DFT results

1. trigonal Ag$_2$TeI$_6$ (P$\bar{3}$1m), ultrathin sheet, number of layers: 2: PBEsol+D3(BJ) ionisation energy 5.8 eV